Pt2Bi3Te (P-3, trigonal), point defect P_{Te}, 1/6 substitution by HSE06 (remark: doubtful) → density of states within about 0.4 eV of the Fermi level 0.408 states/eV per atom
ScCoFeSi2 (I-4m2, tetragonal) by r2SCAN+rVV10 → density of states within about 0.4 eV of the Fermi level 0.532 states/eV per atom
Ti7C3N4 (R-3m), Zr substituting for Ti (site 2 of 4), 4.76% Zr by r2SCAN → density of states within about 0.4 eV of the Fermi level 0.321 states/eV per atom
Nb12InAl3 (Pmmm, orthorhombic), neutral point defect v_{Nb} (site 4 of 5), supercell of 32 atoms by r2SCAN → density of states within about 0.4 eV of the Fermi level 1.058 states/eV per atom
copper(I) telluride (Cu2Te) (C2/m, monoclinic), neutral point defect Te_{Cu} (11-fold site), supercell of 24 atoms by SG4 → density of states within about 0.4 eV of the Fermi level 0.289 states/eV per atom
BaScSi (P4/nmm, tetragonal), point defect Al_{Si}, 1/8 substitution by PBEsol → density of states within about 0.4 eV of the Fermi level 0.799 states/eV per atom
YSi2 (P6/mmm), As substituting for Si, 4.17% As by LAK → density of states within about 0.4 eV of the Fermi level 0.482 states/eV per atom
TiV3 (Fm-3m, cubic), neutral point defect Va_{Ti}, supercell of 32 atoms by r2SCAN → density of states within about 0.4 eV of the Fermi level 1.578 states/eV per atom
NiCuAl2 (Cm, monoclinic) by HSE06 → density of states within about 0.4 eV of the Fermi level 0.349 states/eV per atom
RuCoAl (F-43m, cubic), neutral point defect v_{Al}, supercell of 24 atoms by HSE06 → density of states within about 0.4 eV of the Fermi level 0.415 states/eV per atom, spin polarisation near the Fermi level -44.28 %, net spin moment of the cell 26.9 μB, largest spin moment on one atom 2.348 μB
BaMg2Au4Zn (R-3m, rhombohedral) by PBEsol → density of states within about 0.4 eV of the Fermi level 0.383 states/eV per atom
hexagonal WC (P-6m2), La substituting for W, 1 in 18 by PBEsol (remark: doubtful: the average over energy may be far from the value at the Fermi level itself, and can even change the other way) → density of states within about 0.4 eV of the Fermi level 0.285 states/eV per atom
Rb2WClI4Br (I4mm, tetragonal) by r2SCAN → density of states within about 0.4 eV of the Fermi level 0.768 states/eV per atom
La2AgCu (Pmn2_1, orthorhombic), point defect Au_{Ag}, 1/8 substitution by r2SCAN+D3(BJ)-ATM+SOC → density of states within about 0.4 eV of the Fermi level 0.859 states/eV per atom
TiTaAl2 (P4/mmm), Zn substituting for Al, 1 in 16 by BEEF-vdW → density of states within about 0.4 eV of the Fermi level 0.641 states/eV per atom
La4GePTe2 (P2/m, monoclinic), neutral point defect Te_{P}, supercell of 32 atoms by LDA → density of states within about 0.4 eV of the Fermi level 0.337 states/eV per atom
A15 Cr3Ge by TM → density of states within about 0.4 eV of the Fermi level 0.745 states/eV per atom
LaAg2Sn2 (I4/mmm, tetragonal), neutral point defect Sn_{Ag}, supercell of 25 atoms by r2SCAN → density of states within about 0.4 eV of the Fermi level 0.358 states/eV per atom
MgLa2CoC (P4/mmm, tetragonal), point defect B_{C}, 1/6 substitution by r2SCAN+rVV10 → density of states within about 0.4 eV of the Fermi level 0.626 states/eV per atom
WMoPtAl9 (P312, trigonal), neutral point defect v_{Al} (site 3 of 4), supercell of 36 atoms by optPBE-vdW → density of states within about 0.4 eV of the Fermi level 0.484 states/eV per atom
RuPtNi2Si8 (P-1, triclinic) by r2SCAN → density of states within about 0.4 eV of the Fermi level 0.224 states/eV per atom
Ba2Ir3O9 (I23, cubic), point defect B_{O} (site 2 of 2), 1/18 substitution by r2SCAN+SOC → density of states within about 0.4 eV of the Fermi level 0.463 states/eV per atom
gupeiite (triiron silicide) by vdW-DF2 → density of states within about 0.4 eV of the Fermi level 0.968 states/eV per atom, spin polarisation near the Fermi level 34.66 %, largest spin moment on one atom 2.341 μB [measured: ordered moment = 2.23 μB (DO3, for Fe, D site, 8 nearest Fe neighbours, neutron diffraction)]
YRhPt (Imma, orthorhombic), neutral point defect v_{Rh}, supercell of 36 atoms by r2SCAN → density of states within about 0.4 eV of the Fermi level 0.700 states/eV per atom